Computed values

Compound  Space group  Theory  Bulk modulus K [GPa]
La2WO6  P-3  r2SCAN+U  127
Ti2Os3Ge  No. 164  r2SCAN  272
Ca2SnGeS4  No. 144  r2SCAN  49
MoOsC  No. 186  r2SCAN  368
Na4CuCl5  C2/m  r2SCAN  20
Sc7As3Se  No. 156  r2SCAN  65
BaTaReO7  No. 148  r2SCAN  71
NaLiBiSbSe4  No. 10  r2SCAN+rVV10  42
NbFe10Co18Ni4Cu2Ga13  Pm  r2SCAN  182
SrSi4O9  No. 12  r2SCAN  44
HfPdGe  No. 216  r2SCAN  149
RbK3AcBi3S8  R32  r2SCAN+rVV10  34